According to PBEsol, YVO3(1 0 0) surface (Pnma, orthorhombic) (8.4 Å thick film) has a workfunction of 3.4 eV.
According to HSE06, a sheet of MnSbTe (remark: doubtful) has a workfunction of 4.5 eV.
At the r2SCAN+D3(BJ) level, a nanosheet of Zr2TaSe6 (R-3, rhombohedral) (layer number N = 1) shows a workfunction of 5.1 eV.
According to rev-vdW-DF2, Hf3Zr2Ti2N7(0 0 1) surface (C2/m, monoclinic) (13.9 Å thick film) has a workfunction of 2.8 eV.
Experimentally, HfB2 (P6/mmm) has a work function of 3.83 eV. At the HSE06 level, the (10-11) surface of AlB2-type HfB2 (P6/mmm) (6.4 Å film) shows a workfunction of 4.2 eV.
According to PBEsol, ordered Hf0.8Ti0.2N(1 1 0) surface (I4/m, tetragonal) (14.9 Å thick film) has a workfunction of 2.8 eV.
According to HSE06, Au5Ga2Ge2(1 1 0) surface (C2/m, monoclinic) (10.5 Å thick film) has a workfunction of 4.5 eV.
According to v2-sregTM, TaIrSi(1 1 0) surface (Pnma, orthorhombic) (8.1 Å thick film) has a workfunction of 4.6 eV.
According to optB88-vdW, Sr2As(1 0 0) surface (I4/mmm, tetragonal) (11.9 Å thick film) has a workfunction of 2.6 eV.
According to HSE06, a (001) film of La3Ag2Al4 (about 8 Å thick (on the ordered crystal's own axes), with Zn for the outermost Al) has a workfunction of 3.0 eV.
At the PBEsol+SOC level, MnFe(11-20) surface (P-6m2, hexagonal) (4.9 Å thick film) (remark: doubtful) shows a workfunction of 4.0 eV.
According to WC, MoFe2Pt3(1 0 1) surface (P4/mmm, tetragonal) (10.5 Å thick film) has a workfunction of 4.6 eV.
According to PBEsol, a (100) surface slab of Au8Ag3 (film thickness ~13 Å, {510}-oriented with respect to the parent cubic axes, Hg in place of the outermost Au) has a workfunction of 4.7 eV.
According to vdW-DF-C09, Ti2TaRh3(1 1 0) surface (P4/mmm, tetragonal) (8.2 Å thick film) has a workfunction of 3.9 eV.
At the LDA level, tetragonal GeP(1 1 0) surface (5.0 Å thick film) shows a workfunction of 5.2 eV.
According to HSE12s, the (001) surface of VAu8 (I4/mmm) (4.0 Å film) (remark: not the ground state) has a workfunction of 4.9 eV.